First-principles data

| Compound | Symmetry | System | Method | Remark | Result |
|---|---|---|---|---|---|
| 4H-SiC | No. 186 | diffusion of interstitial Co, q = 0, unpaired electrons: 1 | r²SCAN | - | ΔE$_{m}$ for migration in the (0 0 1) plane 1.86 eV; three-dimensional diffusion barrier (upper limit) 2.54 eV |
| MoS2 | P63/mmc | Ni migration by the interstitial mechanism, bulk 2H, charge 0 | r²SCAN | - | ΔE$_{m}$ for migration in the (0 0 1) plane 1.15 eV |
| corundum Al$_{2}$O$_{3}$ | No. 167 | diffusion of interstitial Ta, q = +2, unpaired electrons: 1 | r²SCAN | - | E$_{mig}$ along [0 0 1] 2.78 eV; three-dimensional diffusion barrier (upper limit) 2.94 eV |
| wurtzite BeO | - | diffusion of interstitial Ti, q = +4 | RPA+ on r2SCAN's orbitals | In r2SCAN another form that isn't compact lies up to 0.1 eV below the one that the barrier counts from; this method missed its lab check | ΔE$_{m}$ for migration in the (0 0 1) plane 2.11 eV |
| rocksalt MgO | - | diffusion of interstitial Au, q = +1 | CCSD(T) embedded in RPA+ | this method missed its lab check | energy barrier for migration in three dimensions 0.37 eV |
| zincblende GaP | No. 216 | diffusion of interstitial In, q = +1 | HSE | - | 3D migration energy barrier E$_{m}$ 1.20 eV |
| diamond-cubic Si | No. 227 | diffusion of interstitial Ti, q = 0, unpaired electrons: 2 | r²SCAN | - | 3D migration energy barrier E$_{m}$ 1.86 eV |
| zincblende BN | - | diffusion of interstitial Co, q = +1, unpaired electrons: 2 | r²SCAN | this method missed its lab check | energy barrier for migration in three dimensions 1.45 eV |
| Si2N2O | - | P migration by the interstitial mechanism, orthorhombic, charge +1 | RPA+ on HSE06's orbitals | this method missed its lab check | migration energy E$_{m}$ parallel to [0 0 1] 0.99 eV |
| wurtzite AlN | - | diffusion of interstitial Zn, q = +2 | RPA+ on HSE06's orbitals | this method missed its lab check | ΔE$_{m}$ for migration in the (0 0 1) plane 0.91 eV |
| monoclinic ZrO$_{2}$ | - | diffusion of interstitial Au, q = +3 | RPA+ on r2SCAN's orbitals | this method missed its lab check | ΔE$_{m}$ for migration in the (1 0 0) plane 3.82 eV |
| monoclinic HfO$_{2}$ | No. 14 | diffusion of interstitial K, q = +1 | HSE | - | E$_{mig}$ along [0 1 0] 2.25 eV |
| BaCaV$_{2}$O$_{7}$ | No. 62 | migration of the Ca vacancy, ion charge: 2, path: the easiest | r2SCAN on a learned potential's paths | - | migration energy 1.36 eV |
| zincblende CdTe | No. 216 | diffusion of interstitial As, q = +1 | r²SCAN | - | 3D migration energy barrier E$_{m}$ 0.59 eV |
| anatase TiO$_{2}$ | - | diffusion of interstitial As, q = +5 | CCSD(T) embedded in RPA+ | this method missed its lab check | energy barrier for migration in three dimensions 1.81 eV |
| Y2O3 | - | F migration by the interstitial mechanism, bixbyite, charge -1 | HSE | this method missed its lab check | energy barrier for migration in three dimensions 1.88 eV |
| wurtzite GaN | No. 186 | diffusion of interstitial Na, q = +1 | HSE | - | E$_{mig}$ along [0 0 1] 2.50 eV |
| zincblende InP | - | P-vacancy-assisted migration of P-site S, q = +2 | RPA+ on r2SCAN's orbitals | The guest and the vacancy have formal charges of one sign, so they may repel, and be kept together only by the definition; this method missed its lab check | energy barrier for migration in three dimensions 2.30 eV |
| InGaAs2 | - | Na migration by the interstitial mechanism, ordered zinc-blende, charge +1 | r²SCAN | - | ΔE$_{m}$ for migration in the (0 0 1) plane 0.81 eV |
| Al | Fm-3m | Al migration by the vacancy mechanism, path: the easiest | r2SCAN on a learned potential's paths | - | migration energy 0.78 eV |
| zincblende ZnSe | No. 216 | diffusion of interstitial As, q = -1 | r²SCAN | In r2SCAN, at the highest saddle, a mostly filled level lies 0.18 eV above the host's conduction edge, so with that method's gap the defect may not hold this charge there | 3D migration energy barrier E$_{m}$ 0.76 eV |
| ordered In$_{1.75}$Ga$_{0.25}$O$_{3}$ | No. 15 | migration of the O vacancy, ion charge: -2, path: the easiest | r2SCAN on a learned potential's paths | - | migration energy 0.99 eV |
| rhombohedral LaAlO$_{3}$ | No. 167 | diffusion of interstitial C, q = -2 | HSE | - | 3D migration energy barrier E$_{m}$ 2.24 eV |
| zincblende ZnS | - | diffusion of interstitial K, q = +1 | RPA+ on HSE06's orbitals | The lowest form's or the saddle's largest moves, in the smaller cell and then in HSE06, add up to over 0.8 Å, so HSE06's value is less sure; this method missed its lab check | energy barrier for migration in three dimensions 0.29 eV |